First-principles data

non-crystalline Ga-Zn oxide of metal composition Ga:Zn = 1:2, Zn atom (neighbours O at 1.93, 1.93 and 1.99 Å; H at 1.70 Å; nearest metal Ga at 2.95 Å; 1.7 Å from the defect) at interstitial H (charge -1; as H on metal; nearest metals Zn at 1.7 Å, Ga at 1.7 Å, Ga at 2.7 Å, Zn at 2.8 Å and Zn at 3.1 Å)
functional: HSE06 on r²SCAN geometries
remark: such values missed their lab check; a learned potential made the glass; usually not the lowest form at this charge
⁶⁷Zn quadrupolar coupling constant C_Q: 15.3 MHz
asymmetry ηQ of the quadrupole coupling tensor: 0.67